lanthanum iron rhodium arsenide La2FeRh3As4 [P-4m2, No. 115] | DFT-r2SCAN | maximum spin moment within an atomic sphere 2.87 Bohr magnetons